Ag2HgSiSe3Te (space group Cm, no. 8), (001) biaxial strain, ε_∥ = +1.5%, ε_⊥ = 0 by optB86b-vdW → density of states within about 0.2 eV of the Fermi level 0.077 states/eV per atom
gallium aluminum nitride GaAl2N3 (space group Immm, no. 71), -1.6% uniaxial strain parallel to [010] by r2SCAN (remark: without LO-TO splitting) → highest zone-center phonon frequency 696 cm⁻¹
TiAgSn (space group P63/mmc) by WC → theoretical band gap 0.0 eV
L12 PtNi3 (space group Pm-3m, no. 221) by rev-vdW-DF2 → density of states within about 0.4 eV of the Fermi level 1.555 states/eV per atom, spin polarisation near the Fermi level -49.57 %, largest spin moment on one atom 0.682 μB
V4ZnC2P (space group P-6m2), on the lattice of V4AlC2P by r2SCAN → density of states within about 0.2 eV of the Fermi level 0.468 states/eV per atom
CaCoSn (space group P4/nmm) by r2SCAN → density 5.203 g/cm³, mean distance to the nearest neighbour 2.779 Å, lattice constant a 4.538 Å, lattice constant c 6.748 Å, mean distance from the Co site to its 4 nearest neighbours 2.627 Å
In3Al2As5 (space group I-4m2), on the lattice of In3Al2P5 by PBEsol (remark: without LO-TO splitting) → highest zone-center phonon frequency 389 cm⁻¹
hafnium tantalum palladium antimonide HfTa3Pd2Sb6 (space group Fmm2, no. 42) by r2SCAN → mean distance from Hf to its 9 nearest neighbours 2.947 Å
Cs2WO4 (space group I-42m) by r2SCAN → theoretical smallest direct gap 4.843 eV
Cu-In-Sn-Bi compound CuIn2SnBi (space group P3m1, no. 156), cell parameters taken from AuIn2SnBi by r2SCAN → lowest optical phonon at the zone centre (negative if imaginary) 30.90 cm⁻¹
Sc6BCSn2 (space group Fm-3m, no. 225) by PBEsol → density of states within about 0.4 eV of the Fermi level 0.360 states/eV per atom, shear modulus (Hill average) 80.99 GPa, Young's modulus (Hill average) 190.9 GPa, highest zone-centre vibration of the computed cell 558.3 cm⁻¹, energy of mixing from Sc3BSn and Sc3CSn in the Pm-3m structure -6.756 meV/atom, Poisson's ratio (Hill average) 0.179
In3GaN4 (space group P-4m2) by HISS → theoretical band gap 1.6 eV
K2GeBr4 (space group C2/m, no. 12) by PET-MAD-S 1.6 (machine-learned potential) → shear modulus (Hill average) 10.44 GPa, Young's modulus (Hill average) 26.12 GPa, Poisson's ratio (Hill average) 0.251, longitudinal speed of sound in a polycrystal 2.994 km/s, transverse speed of sound in a polycrystal 1.727 km/s, elastic Debye temperature 180.0 K
BiSCl (space group P3m1) by r2SCAN+D3(BJ) (remark: without LO-TO splitting) → highest zone-center phonon frequency 269 cm⁻¹
hafnium tantalum niobium carbide HfTa2NbC4 (space group Pmm2, no. 25) by PBEsol → resistivity at 300 K 21 μΩ cm
In2Al3AsP4 (space group R3m, no. 160) by PBEsol (remark: without LO-TO splitting) → highest zone-center phonon frequency 453 cm⁻¹
MgZn2S2Se (space group P3m1), on the lattice of CdZn2S2Se by PBEsol → theoretical smallest direct gap 1.506 eV
hcp lutetium, ε_biax = +2% in the (11-20) plane by r2SCAN → resistivity at 300 K 58 μΩ cm [measured: unstrained Lu (hcp, P63/mmc): resistivity 58.2 μΩ cm (298 K)]
Ba-Sr-Bi compound Ba2SrBi2 (space group P-3m1, no. 164) by r2SCAN → lowest optical phonon at the zone centre (negative if imaginary) 49.20 cm⁻¹, mean lattice thermal conductivity at 300 K 0.784 W/(m K), lattice thermal conductivity across the c axis at 300 K 0.723 W/(m K), lattice thermal conductivity along the c axis at 300 K 0.904 W/(m K), mean lattice thermal conductivity at 300 K with a single isotope of each element 0.784 W/(m K)
Cr-Mo-Fe compound Cr2MoFe (space group Fm-3m, no. 225) by r2SCAN-L (remark: not the ground state; doubtful) → mean Fermi velocity 2.276 10⁵ m/s
barium osmium bismuth oxide Ba2OsBiO6 (space group R-3, no. 148), -1.5% uniaxial strain parallel to [1-100] by r2SCAN (remark: not the ground state) → net magnetic moment 0.3 μB per atom
Ti-Ta-V-Mn compound Ti4TaV3Mn2 (space group Amm2, no. 38) by PET-OMAD-S (machine-learned potential) → lowest optical phonon at the zone centre (negative if imaginary) 22.66 cm⁻¹
Ti-Pd-Au compound TiPdAu (space group I4mm, no. 107) by MS0 → formation energy -0.8 eV per atom
K3Sc3Se2STe3 (space group Cm, no. 8) by CAM-B3LYP → theoretical band gap 4.3 eV